Calculated properties

When InSeCl (Pmmn) is calculated with DFT-HSE06, the calculated min. direct gap is 1.63 eV.
When GaIn2S3 (Cm) is calculated with DFT-HSE06, the calculated min. direct gap is 2.34 eV and the crystal density is 3.95 g/cm³.
When Ag2KP (P4/nmm) is calculated with DFT-HSE06, the calculated min. direct gap is 1.23 eV.
When double perovskite NbLuBa2O6 is calculated with DFT-HSE06, the calculated min. direct gap is 4.59 eV and the crystal density is 7.22 g/cm³.